crystal; symmetry; lab value; method; result
UCaO4; Cmmm, #65; UCaO4 (R-3m): density = 7.45 g/cm³; r2SCAN; "density 6.41 g/cc; decomposition energy (negative if stable) 70 meV atom⁻¹; cohesive energy (E_coh) 6.56 eV per atom"
TaO5P; Pna2_1, #33; -; r2SCAN; "density 4.78 g/cc; cohesive energy (E_coh) 6.43 eV per atom"
In2KCsF6; P2_1/m, #11; -; r2SCAN+rVV10; "density 4.42 g/cc; decomposition energy (negative if stable) 48 meV atom⁻¹; cohesive energy (E_coh) 4.00 eV per atom"
NdB3C3; R-3c; -; r2SCAN; "density 4.14 g/cc; electronic density of states at the Fermi level N(EF) 0.157 per eV per atom"